Calculated properties

Mn substituting for Si at the (211) twin boundary in C11b MoSi2 (one solute atom per 0.85 nm²) was studied in RPBE (remark: not checked against measurements), where its ΔW_sep per solute atom (Rice-Wang), solute at the most stable site of either fracture surface, negative for embrittlement equals 0.41 eV.
An O atom (bonded to 3 Al at 1.71 to 1.83 Å; 4.4 Å from the defect's centre; 5.0 Å into the amorphous Al2O3 from the interface at the Ga face (0001) of Al0.25Ga0.75N) at an O vacancy (charge +2; 3.6 Å into the amorphous Al2O3 from the interface at the Ga face (0001) of Al0.25Ga0.75N) in a stack of Al2O3/Al0.25Ga0.75N(0001) was studied in HSE06 (remark: one small model of the interface; the glass has partly ordered; includes a wider rearrangement of the stack), where its q_O (IAO, ground state) equals -0.92 e.
Within HSE06 (partly with r2SCAN force constants) + T-matrix, an arsenic dopant on an aluminum site in AlN (neutral) (remark: not checked against measurements) is found to have a ν_res, lowest resonant scattering frequency of phonons, sharp or broad, from phase shifts of 3.5 THz.
Within r2SCAN ΔSCF on r2SCAN+rVV10 geometries, a C atom (in C2H5; bonded to 2 H and C, and to Zr of the surface; C-C 1.52 Å, C-surface Zr 2.27 Å) of the adsorbed product of the step ZnEt* → Zn* + Et* (earlier: ZnEt2 dissociates at its bond to Et) on bare m-ZrO2(-111) surface (coverage 0.75 per nm²) (remark: its lab check passed, but had no case like this; the product may have lower forms) is found to have an EB(C 1s) (adsorbate-free surface E_vac = 0, calibrated to one experimental line) of 287.59 eV.
Within PBEsol, Re migration by the vacancy mechanism in Pt (Fm-3m) (path: the lowest for long-range travel, on Pt's site, paired with a vacancy of Pt) is found to have a migration energy barrier of 2.92 eV.
A C atom (bonded to 4 Si at 1.86 to 1.90 Å; 3.2 Å from the defect's centre; 6.8 Å into the 4H-SiC from the other interface) at Si on C's site (charge 0; 6.8 Å into the 4H-SiC from the interface) in a stack of SiO2 on a 4H-SiC(11-20) substrate was studied in HSE06 ΔSCF (remark: atoms' shifts narrowly missed their lab check; one small model of the interface), where its C 1s CLS vs. the mean BE inside defect-free 4H-SiC equals 0.00 eV.
Within r2SCAN+rVV10, S_Te in free-standing monolayer 2H-WTe2 (remark: not checked against measurements) is found to have a formation energy in charge state 0, referenced to the α-S and solid Te elemental phases of -1.14 eV.
Within HSE06, an yttrium–yttrium defect pair (Y_Al–Y_Al) in alpha-Al2O3 (R-3c, No. 167) (charge -1, spin 1/2, about C1 symmetry, nucleus: Al with 6 O at 1.81 to 1.99 Å, 4.73 Å from the atom with the most spin) (remark: the isotropic part lacks core polarization) is found to have a smallest-magnitude principal value of the ²⁷Al hyperfine tensor of 44.6 MHz, a ²⁷Al principal hyperfine constant Aii (middle in magnitude) of 44.7 MHz and a principal ²⁷Al hyperfine coupling of largest magnitude of 49.0 MHz.
Interstitial N in PbZrO3 (Pbam) was studied in r2SCAN with HSE06 band edges (remark: a lower state may be missing; the host's gap is unsure), where its E(+3/0) - E_VBM equals 1.24 eV, its E_CBM - E(+3/0) equals 2.61 eV, its E(0/-1) - E_VBM equals 1.71 eV and its E_CBM - E(0/-1) equals 2.15 eV.
a Si dangling bond (backed by one Ge, one O and one Si) near the interface of SiO2 on Si0.5Ge0.5(001) strained to Si (0.7 Å into the Si0.5Ge0.5 from interface 2, total charge 0, reaction: Si• + H2O → Si-OH + H) was studied in RPBE + transition-state theory with a kT/h prefactor (remark: one path at one site in one model; the released atom ends up bonded, not free; the bonds that change differ from those named; only one step of a longer route, starting from an intermediate; not checked against measurements), where its log10(k_rev/s⁻¹) with zero-point energy correction at 125 °C equals 4.3 and its log10(k_rev/s⁻¹) with zero-point energy correction at 400 °C equals 8.1.
The reaction 1/2 Cl2(g) → Cl(surface) on Cl-adsorbed GaAs(110) (θ = 17.7 Cl/nm², initially adsorbate-free surface) (1.35 nm² cell) was studied in HSE06//r2SCAN+rVV10 (remark: r2SCAN+rVV10 missed its lab check on metals; a rebuilt layer, which a real surface needn't reach), where its ΔEr averaged over the coverage interval starting at 13.3 nm⁻² and ending at this coverage equals -0.80 eV.
Al on Hf's site next to interstitial Cu in monoclinic HfO2 (P21/c) (charge +3, spin 1/2, about C1 symmetry, nucleus: O with 3 Hf at 2.14 to 2.20 Å, with the most spin) was studied in HSE06, where its ¹⁷O hyperfine coupling (Axx + Ayy + Azz)/3 equals -50.1 MHz, its anisotropic ¹⁷O hyperfine coupling constant b (A∥ = a + 2b) equals -117 MHz, its CQ(¹⁷O) equals -12.2 MHz, its quadrupolar asymmetry parameter ηQ equals 0.04, its integrated spin magnetization in the atom's Voronoi volume equals 0.743 electrons and its l = 0 projected spin population in the atom's PAW sphere equals 0.012 electrons.
Within r2SCAN+rVV10, one W adatom on strained Au(111) (εxx = εyy = +1.5%) (remark: this method missed its lab check on metal adatoms; the adatom is metastable, as it's lower once it enters or rearranges the surface) is found to have an adatom binding energy relative to the free atom (negative = bound) of -3.254 eV.
The reaction GaCH3(g) + H* → GaH(CH3)* (insertion in a surface bond) at a surface N atom on H-covered InN(000-1) (H on three top atoms in four, 1.30 nm² cell) was studied in r2SCAN+rVV10 (remark: not checked against measurements), where its activation barrier from the adsorbed state equals 1.25 eV, its apparent barrier referenced to separated reactants equals -0.40 eV and its reverse reaction barrier equals 1.10 eV.
Within r2SCAN, wurtzite GaN with Zn on 12.5% of the cation sites and Ge on 12.5% of the cation sites (stress-free, one quasi-random Ga36Zn6Ge6N48 cell) (remark: the same calculation in HSE06 missed its lab check) is found to have a calculated Eg (counting any defect levels) of 1.31 eV.
Within HISS, O vacancy close to the Ge(111)/GeO2 interface (3.6 Å into the amorphous GeO2 from interface 1, at a site bonded to 2 Ge) (remark: one site in one model; shallow levels aren't counted) is found to have a charge state stable for all Fermi levels in the Ge band gap of 0.00 e.
Within HSE06+D3(BJ)//r2SCAN+rVV10, a 6-atom Mg cluster on α-cristobalite SiO2(101) with 2.4 OSiMe3 and 2.4 OH per nm² (lowest form found, unreacted with the surface) (remark: the same calculation in r2SCAN+rVV10 missed its lab check; may include a change of the surface itself; an atom lies within the surface; rests on an intact structure that is metastable against reacting with the surface) is found to have a cohesive energy per atom of the adsorbed cluster, including its bonding to the surface, vs. free atoms (positive = bound) of 0.58 eV.
Within LAK on r2SCAN geometries, an O atom (bonded to 3 In and 1 Zn; 3.96 Å from the defect) at interstitial H (charge -1; as H on metal; nearest metals In at 1.9 Å, In at 1.9 Å, In at 2.5 Å, In at 3.1 Å and In at 3.4 Å) in amorphous InZnO_x (In/Zn = 2/1) (remark: such values missed their lab check; a learned potential made the glass; the structure isn't a minimum in HSE06; usually not the lowest form at this charge; includes a lasting rearrangement of the glass; the sign means little, as η is near 1) is found to have a C_Q (e²qQ/h) of ¹⁷O of -1.44 MHz.
Within r2SCAN+rVV10, wurtzite AlN with Zn on 16.7% of the cation sites and Ti on 16.7% of the cation sites ((0001) film at 0% biaxial strain, one quasi-random Al32Zn8Ti8N48 cell, uniform polarization reversal through the layered hexagonal structure) is found to have an average anion displacement relative to the cations of 1.173 angstrom and an average dynamical charge per anion along the switching path of -2.99 e.
Within r2SCAN+rVV10 on rescaled r2SCAN geometries, interstitial O in Mo2C (Pbcn) (another low site, O next to 4 Mo and 3 C, 1.54 Å from the nearest ideal Mo site) (remark: not checked against measurements; the lowest interstitial has a host atom off its site, which may take a high barrier to reach) is found to have an energy relative to r2SCAN's most stable site (O next to 4 Mo, host C displaced off the lattice sites), without zero-point energy of 0.10 eV.
Within r2SCAN+rVV10, the ligand transfer F* + HCl → Cl* + HF, which hands Cl to a top Al atom (originally bonded to 5 F) on 5-coordinate surface site on α-AlF3(01-12) (1.92 nm² cell) (remark: not checked against measurements; the ligand ends on another atom) is found to have a ΔE_reaction, most strongly bound state found to noninteracting products of 1.65 eV.
Within RPBE//rev-vdW-DF2, the reaction CH3C(CH2)NC(CH3)NCH(CH2)CH2* → CH2CH(CH2)NC(CH3)NC(CH2)CH2* + H* on Al-terminated NiAl(100) (remark: not checked against measurements) is found to have a ΔEr (each adsorbed species calculated separately) of -0.52 eV.
gaseous MgI(NH2) (name: amidoiodomagnesium) was studied in binary-encounter-Bethe (BEB) theory on G0W0 levels//ωB97X-D3(BJ) (remark: not checked against measurements), where its total electron-impact ionization cross section at 10 eV equals 0.188 Å², its total electron-impact ionization cross section at 12 eV equals 1.54 Å², its total electron-impact ionization cross section at 15 eV equals 3.69 Å², its total electron-impact ionization cross section at 20 eV equals 6.51 Å², its total electron-impact ionization cross section at 30 eV equals 9.70 Å² and its total electron-impact ionization cross section at 50 eV equals 11.4 Å².
the reaction H2* → 2 H* on Al-terminated Al3Ta(110) precovered with 2.9 I per nm² (1.4 nm² cell) was studied in harmonic transition-state theory on optB88-vdW//rev-vdW-DF2 (remark: the same calculation in rev-vdW-DF2 missed its lab check on clean surfaces' barriers; the saddle is mainly another motion than the bond's breaking), where its log10 of the forward rate constant in s⁻¹ at 200 °C equals 2.8, its log10 of the forward rate constant in s⁻¹ at 300 °C equals 4.1, its log10 of the forward rate constant in s⁻¹ at 400 °C equals 5.1, its log₁₀(k_−1/s⁻¹), reverse step, per site with θ = 1 for each reacting adsorbate, T = 300 °C equals 2.0 and its log₁₀ of the reaction probability per gas-surface collision at 300 °C, without blocking by the layer equals -7.4.